spinel Lu2CdSe4; r²SCAN+rVV10; density 6.80 g/cm³; energy above competing phases -5 meV/atom; cohesive energy 4.75 eV/atom; vs expt.: density = 6.76 g/cm³ (spinel, X-ray density)
orthorhombic sodium silver antimonide Na2AgSb (space group Cmcm); r2SCAN; density 4.36 g/cm³; energy above competing phases -49 meV/atom; cohesive energy 2.34 eV/atom
monoclinic potassium lithium iron chloride K2LiFeCl6 (space group P2_1/c); r²SCAN+U+rVV10; volume 23.4 Å³/atom
monoclinic cesium copper mercury oxide Cs2CuHg2O4 (space group C2/c); r²SCAN+rVV10; volume 20.7 Å³/atom
orthorhombic LiMgSbO4 (space group Imma); r2SCAN; volume 11.1 Å³/atom
cubic Sc-Zr-Pd compound ScZrPd2 (space group Fm-3m); r2SCAN; bulk modulus 133 GPa
tetragonal potassium barium cobalt oxide K2BaCoO4 (space group I-42m); r²SCAN+U; theoretical band gap 1.85 eV
orthorhombic La3Si2B12 (space group Cmmm); r2SCAN; volume 12.1 Å³/atom
trigonal barium palladium bromide Ba2PdBr2 (space group P-3m1); optB86b-vdW; density 4.98 g/cm³; energy above competing phases 174 meV/atom
trigonal RbK2TbV2O8 (space group P-3m1); r²SCAN+rVV10; density 3.99 g/cm³; energy above competing phases 3 meV/atom
CaSc5O3 (space group P-3m1); r2SCAN; net moment 0.00 μB/atom
ZrVSi (space group I4/mmm); r2SCAN; density 5.77 g/cm³; states at Fermi level 0.49 per eV per atom